{"formula": "Al1 V6 W5", "sg": "Cmmm", "xc": "r2SCAN meta-GGA", "real permittivity ε′ at 633 nm": -2.1, "imaginary part of the dielectric constant at a wavelength of 633 nm": 26}
{"formula": "Hf2 Sc1 Te4", "sg": "C2/m", "xc": "r2SCAN+rVV10", "real permittivity ε′ at 633 nm": 7.1, "imaginary part of the dielectric constant at a wavelength of 633 nm": 5.6}
{"formula": "As2 Mg1 Pd7", "sg": "I4/mmm", "xc": "r2SCAN meta-GGA", "real permittivity ε′ at 633 nm": -7.2, "imaginary part of the dielectric constant at a wavelength of 633 nm": 20}
{"formula": "Ir8 Rh1", "sg": "I4/mmm", "xc": "r2SCAN meta-GGA", "real permittivity ε′ at 633 nm": -23, "imaginary part of the dielectric constant at a wavelength of 633 nm": 37}
{"formula": "Pd4In3Ga4", "sg": "Immm", "xc": "r2SCAN meta-GGA", "real permittivity ε′ at 633 nm": -10, "imaginary part of the dielectric constant at a wavelength of 633 nm": 16}
{"formula": "Ba1 Si1 Sn1 Zn2", "sg": "I4mm", "xc": "r2SCAN meta-GGA", "real permittivity ε′ at 633 nm": 7.3, "imaginary part of the dielectric constant at a wavelength of 633 nm": 23}
{"formula": "Ti4MnIr5", "sg": "P4/mmm", "xc": "r2SCAN meta-GGA", "real permittivity ε′ at 633 nm": 14, "imaginary part of the dielectric constant at a wavelength of 633 nm": 23}
{"formula": "Cu3 Mg1", "sg": "Pm-3m", "xc": "r2SCAN meta-GGA", "real permittivity ε′ at 633 nm": -12, "imaginary part of the dielectric constant at a wavelength of 633 nm": 3.2}
{"formula": "Mo2 Ni6 Rh1", "sg": "C2/m", "xc": "r2SCAN meta-GGA", "real permittivity ε′ at 633 nm": 0.05, "imaginary part of the dielectric constant at a wavelength of 633 nm": 53}
{"formula": "Bi2 Pd5 Sb2", "sg": "C2/m", "xc": "r2SCAN meta-GGA", "real permittivity ε′ at 633 nm": -8.0, "imaginary part of the dielectric constant at a wavelength of 633 nm": 22}
{"formula": "Ni16 Sc6 Ti7", "sg": "Fm-3m", "xc": "r2SCAN meta-GGA", "real permittivity ε′ at 633 nm": 3.7, "imaginary part of the dielectric constant at a wavelength of 633 nm": 28}
{"formula": "C15 Re5 Tb12", "sg": "P-62m", "xc": "r2SCAN meta-GGA", "real permittivity ε′ at 633 nm": 10, "imaginary part of the dielectric constant at a wavelength of 633 nm": 14}
{"formula": "Ge2 Pt1 Rh1", "sg": "Pmn2₁", "xc": "r2SCAN meta-GGA", "real permittivity ε′ at 633 nm": 12, "imaginary part of the dielectric constant at a wavelength of 633 nm": 20}
{"formula": "C2 In1 S1 Ti4", "sg": "P-6m2", "xc": "r2SCAN meta-GGA", "real permittivity ε′ at 633 nm": 4.2, "imaginary part of the dielectric constant at a wavelength of 633 nm": 22}
{"formula": "Fe1 Mn2 Ta3", "sg": "P4/mmm", "xc": "r2SCAN meta-GGA", "real permittivity ε′ at 633 nm": 17, "imaginary part of the dielectric constant at a wavelength of 633 nm": 31}
{"formula": "Pd1 S3 Y4", "sg": "Cmmm", "xc": "r2SCAN meta-GGA", "real permittivity ε′ at 633 nm": 0.24, "imaginary part of the dielectric constant at a wavelength of 633 nm": 9.3}
{"formula": "Ca1 Cu1 Si2", "sg": "Cmcm", "xc": "r2SCAN meta-GGA", "real permittivity ε′ at 633 nm": 5.0, "imaginary part of the dielectric constant at a wavelength of 633 nm": 14}
{"formula": "Pr1 Pt1 Sn1", "sg": "P-62m", "xc": "r2SCAN meta-GGA", "real permittivity ε′ at 633 nm": 6.6, "imaginary part of the dielectric constant at a wavelength of 633 nm": 25}
{"formula": "Pd6Al2P", "sg": "P-62m", "xc": "r2SCAN meta-GGA", "real permittivity ε′ at 633 nm": 8.6, "imaginary part of the dielectric constant at a wavelength of 633 nm": 25}
{"formula": "Al9 Fe1 La1", "sg": "P6₃/mmc", "xc": "r2SCAN meta-GGA", "real permittivity ε′ at 633 nm": -6.4, "imaginary part of the dielectric constant at a wavelength of 633 nm": 32}
{"formula": "Ba1 Ga1 Mg2 Si1", "sg": "I4mm", "xc": "r2SCAN meta-GGA", "real permittivity ε′ at 633 nm": 1.4, "imaginary part of the dielectric constant at a wavelength of 633 nm": 17}
{"formula": "Ir1 Nb1 Ni1", "sg": "P6₃/mmc", "xc": "r2SCAN meta-GGA", "real permittivity ε′ at 633 nm": 13, "imaginary part of the dielectric constant at a wavelength of 633 nm": 20}
{"formula": "Hf1 Ir6 Mo1", "sg": "P4/mmm", "xc": "r2SCAN meta-GGA", "real permittivity ε′ at 633 nm": 7.7, "imaginary part of the dielectric constant at a wavelength of 633 nm": 44}
{"formula": "Ag1 Al1 La1 Sc1", "sg": "F-43m", "xc": "r2SCAN meta-GGA", "real permittivity ε′ at 633 nm": -1.3, "imaginary part of the dielectric constant at a wavelength of 633 nm": 13}